Simulation summary

The (110) facet of SnS2 (tin disulfide) (I-42d, no. 122) (6.1 Å thick film) was studied in PBE (remark: doubtful: it includes the strain energy of another functional's geometry), where its surface energy σ equals 0.3 J/m².

The (001) facet of beta-TaNO (10.2 Å thick film) was studied in PBEsol, where its average nearest-neighbor distance ⟨dNN⟩ equals 1.969 angstrom, its separation of the film's two opposite outermost atomic planes equals 9.872 angstrom and its minimum atomic pair distance r_min equals 1.905 angstrom.

PtRu5 (Pmmn, no. 59) was studied in PBEsol, where its frequency of the lowest Γ-point optical mode (negative values denote imaginary frequencies) equals 80.69 cm^-1.

The (0001) surface of C40 NbSi2 (P6422) (8.8 Å film) was studied in PBEsol, where its surface energy σ equals 2.5 J/m².